{"formula": "AuGaS2", "sg": "I-42d", "xc": "mTASK", "hole mass (harmonic mean over directions) [m_e]": 0.347}
{"formula": "Li2Nb2FeRuPb2", "sg": "P-4m2", "case": "1 + 1 superlattice", "xc": "r2SCAN", "hole mass (harmonic mean over directions) [m_e]": 0.962}
{"formula": "BeAlGaTe4", "sg": "P1", "case": "superlattice with 2/2 periodicity", "xc": "r2SCAN", "hole mass (harmonic mean over directions) [m_e]": 0.309}
{"formula": "Be4CoAl", "sg": "F-43m", "xc": "r2SCAN", "hole mass (harmonic mean over directions) [m_e]": 0.339, "median energy of the optical transitions [eV]": 2.406}
{"formula": "ScInN2", "sg": "P-421m", "case": "superlattice with 2/2 periodicity", "xc": "r2SCAN", "remark": "doubtful", "hole mass (harmonic mean over directions) [m_e]": 1.694}
{"formula": "SrCaGe2O6", "sg": "P4/mmm", "case": "superlattice with 1/1 periodicity", "xc": "r2SCAN", "remark": "doubtful", "hole mass (harmonic mean over directions) [m_e]": 0.946}
{"formula": "Sr2H2O2ClBr", "sg": "P3m1", "xc": "r2SCAN", "hole mass (harmonic mean over directions) [m_e]": 1.455, "median energy of the optical transitions [eV]": 10.11}
{"formula": "CaMgSbH", "sg": "P-6m2", "xc": "PBEsol", "hole mass (harmonic mean over directions) [m_e]": 0.275, "shear modulus (Hill average) [GPa]": 19.84, "Young's modulus (Hill average) [GPa]": 52.33, "highest zone-centre vibration of the computed cell [cm⁻¹]": 779.7, "Poisson's ratio (Hill average)": 0.319, "longitudinal speed of sound in a polycrystal [km/s]": 4.393}
{"formula": "LiLa2AuO2TeS", "sg": "Pm", "case": "superlattice with 2/2 periodicity", "xc": "r2SCAN", "hole mass (harmonic mean over directions) [m_e]": 0.540}
{"formula": "MgSiAsP", "sg": "P-4", "case": "superlattice with 2/2 periodicity", "xc": "r2SCAN", "hole mass (harmonic mean over directions) [m_e]": 0.321}
{"formula": "GdInO3", "sg": "P-3m1", "case": "superlattice with 2/2 periodicity", "xc": "PBEsol", "remark": "doubtful", "hole mass (harmonic mean over directions) [m_e]": 0.792}
{"formula": "CsK2Au3As2", "sg": "R-3m", "xc": "r2SCAN", "hole mass (harmonic mean over directions) [m_e]": 0.540}
{"formula": "cristobalite-type GeO2", "sg": "P41212", "xc": "HSE06", "hole mass (harmonic mean over directions) [m_e]": 2.844}
{"formula": "InBr", "sg": "Fm-3m", "xc": "r2SCAN", "hole mass (harmonic mean over directions) [m_e]": 0.244}
{"formula": "InSe", "sg": "Pnnm", "xc": "HSE06", "hole mass (harmonic mean over directions) [m_e]": 0.457, "median energy of the optical transitions [eV]": 4.247, "experimental value": "InSe (γ, R3m): hole mass = 0.17 m_e (along c, photoluminescence)"}
{"formula": "Cd3Zn3Se2Te4", "sg": "Pm", "xc": "r2SCAN", "hole mass (harmonic mean over directions) [m_e]": 0.233}
{"formula": "NaTaO3", "sg": "R3c", "xc": "HSE06", "remark": "doubtful", "hole mass (harmonic mean over directions) [m_e]": 4.393}
{"formula": "Sr3MgSe4", "sg": "P4/mmm", "xc": "r2SCAN", "hole mass (harmonic mean over directions) [m_e]": 0.501}
{"formula": "Sr3Ca3SeTeS4", "sg": "C2", "case": "superlattice with 2/2 periodicity", "xc": "PBEsol", "hole mass (harmonic mean over directions) [m_e]": 0.482}
{"formula": "Sn2Pb2SSeTe2", "sg": "R3m", "case": "superlattice with 2/2 periodicity", "xc": "r2SCAN", "hole mass (harmonic mean over directions) [m_e]": 0.113}
{"formula": "Rb2ZrBr6", "sg": "Fm-3m", "xc": "PBEsol", "remark": "doubtful", "hole mass (harmonic mean over directions) [m_e]": 1.118}
{"formula": "delafossite AgAlO2", "sg": "R-3m", "xc": "HISS", "remark": "doubtful", "hole mass (harmonic mean over directions) [m_e]": 1.054}
{"formula": "chalcopyrite AgInS2", "sg": "I-42d", "xc": "HSE06", "hole mass (harmonic mean over directions) [m_e]": 0.440}
{"formula": "MgPbP2", "sg": "I-42d", "xc": "PBEsol", "hole mass (harmonic mean over directions) [m_e]": 0.157}